According to PBEsol+SOC, Ti3Si [Pm-3n] has an electronic density of states near the Fermi level (within about 0.2 eV) of 1.472 states/eV per atom.
According to optB88-vdW, orthorhombic LiCuAg$_{3}$Zn$_{4}$ [No. 44] (biaxially strained by +0.5% in the (010) plane) has an electronic density of states near the Fermi level (within about 0.2 eV) of 0.272 states/eV per atom.
According to DFT (r2SCAN), monoclinic molybdenum sesquisulfide [No. 11] (biaxially strained by +1.5% in the (001) plane) (remark: doubtful: the average over energy may be far from the value at the Fermi level itself, and can even change the other way) has an electronic density of states near the Fermi level (within about 0.2 eV) of 0.411 states/eV per atom.
According to hybrid DFT (HSE06), TaMo2B2 [P4/mbm] (+0.8% biaxial strain in the (001) plane) has an electronic density of states near the Fermi level (within about 0.2 eV) of 0.383 states/eV per atom, a strain energy E$_{s}$ of 2.939 meV per atom and a mean in-plane normal stress in the tension-positive convention of 5.059 GPa.